Simulation summary

Crystal, System, Method, Remark, Result
"chlorine-on-oxygen substitutional defect in InGaZnO4 (amorphous, low density, 4.75 g/cm³)", "O site originally coordinated by three Zn at 1.95, 2.00 and 2.05 Å and one In at 2.06 Å", HISS, a learned potential made the glass; not checked against measurements; one site in one model; includes a lasting rearrangement of the glass, transition level (+/-) below E_c 0.07 eV
methylated amorphous SiO2 with 2.8 Si-CH3/nm² and 1.4 OH/nm² (model of SiOCH), "reaction O-H* + SiH3(NSi2H6) → O-SiH3* + disilazane, supercell area of 1.45 nm²", optB88-vdW//r2SCAN+rVV10, not checked against measurements; one patch of a glass that a learned potential made; the slab may have a lower form, "energy change of reaction from isolated reactants to adsorbed products -1.15 eV; reaction energy to the fully separated products, referenced to the separated reactants -0.63 eV; desorption energy E_des of the gas-phase product 0.52 eV"